First-principles data

Q: What does LAK give for Ir substituting for Si (site 1 of 2) in SiO2 [Ibam] (8.33% Ir)?
A: The total spin moment per cell is 1 μ_B and the largest atomic spin magnetic moment is 0.659 μ_B.

Task: estimate the DFT (PBEsol) result for Cl-site Te (Te_Cl) (site 1 of 2) in GaCuCl₂I₂ [P1, No. 1] (1 of 12 replaced).
Answer: total spin moment per cell 1 μ_B and largest atomic spin magnetic moment 0.277 μ_B

Task: estimate the PBEsol+U result for Bi-site Ge (Ge_Bi) in mullite-type Al₄Bi₂O₉ (1 of 4 replaced).
Answer: total spin moment per cell 1 μ_B and largest atomic spin magnetic moment 0.334 μ_B

Q: What does DFT (PBEsol) give for neutral antisite Zr on the Li sublattice (Zr_Li) (site 2 of 2) in ZrLi₂Rb₂Te₄ [C2, No. 5] (periodic cell with 36 atoms)?
A: The total spin moment per cell is 1 μ_B and the largest atomic spin magnetic moment is 0.247 μ_B.

Task: estimate the PBEsol+U result for vanadium-site Ga (Ga_V) in V₂CaO₆ [C2/m, No. 12] (1 of 6 replaced).
Answer: total spin moment per cell 2 μ_B and largest atomic spin magnetic moment 1.134 μ_B

Q: What does hybrid DFT (HSE06) give for a neutral Fr monovacancy (V_Fr) in InLiFr₂Cl₆ [Fm-3m, No. 225] (periodic cell with 30 atoms) (remark: doubtful)?
A: The total spin moment per cell is 1 μ_B.

Q: What does DFT (LDA) give for P-site Se (Se_P) (site 5 of 7) in Al₅Ga₂P₇ [R3m, No. 160] (1 of 21 replaced) (remark: doubtful)?
A: The total spin moment per cell is 0.000 μ_B and the largest atomic spin magnetic moment is 0.000 μ_B.

Q: What does PBEsol+D3(BJ) give for Sb substituting for Te (site 2 of 2) in BiTe2Br4 [P-1] (1 in 8)?
A: The total spin moment per cell is 1 μ_B and the largest atomic spin magnetic moment is 0.397 μ_B.